O₆Pb₂SbV [Pmm2], under uniaxial strain of +1% in the [010] direction
functional: SevenNet-0 (machine-learned potential)
average volume per atom: 13.6 Å³ per atom